DFT results

formula  symmetry  method  remark  formation energy [eV per atom]
Y3SiN  Pm-3m  DFT-HSE06  doubtful: it includes the strain energy of another functional's geometry  -1.02